1. SnGe4Si7 (P1): r2SCAN meta-GGA lattice constant a 3.958 Å, unit-cell parameter b 6.880 Å, unit-cell edge length c 10.48 Å
2. MoSi2-type FeAl<sub>2</sub>: DFT (PBE) volume 12.8 A^3/atom
3. WS<sub>2</sub>, v<sub>S</sub><sup>0</sup> in a sheet, 36-atom supercell, S-rich conditions: DFT (PBE) (remark: doubtful: it includes the strain energy of another functional's geometry) ΔE<sub>f</sub> 2.68 eV
4. K<sub>3</sub>NaTeSO<sub>8</sub> (P3m1): DFT (PBEsol) calculated density 3.151 g/cm3, mean nearest-neighbor separation 1.928 Å, lattice constant a 5.884 Å, unit-cell edge length c 7.523 Å, average distance d<sub>avg</sub> from S to the 4 nearest atoms 1.495 Å, average distance d<sub>avg</sub> from Te to the 4 nearest atoms 1.828 Å
5. AgInI4 (P2/m), sheet, 1 layer: PBE+D3 ionization potential 5.57 eV
6. orthorhombic LaInO<sub>3</sub>, (001) surface plane, slab thickness = 11.5 Å: DFT (PBE) mean nearest-neighbor separation 2.213 Å, vertical distance between the film's topmost and bottommost nuclei 10.34 Å, closest atom–atom distance 2.136 Å
7. SnGeBi4Te8 (C2/m), sheet, 1 layer: vdW-DF-C09 calculated electronic band gap 0.75 eV
8. theta-Al<sub>2</sub>O<sub>3</sub> (C2/m), (110) surface plane, slab thickness = 8.6 Å: PBE+D3(BJ) calculated lowest direct band-gap energy E<sub>dir</sub> 3.257 eV; vs experiment: bulk Al2O3 (sapphire, R-3c): band gap = 9.25 eV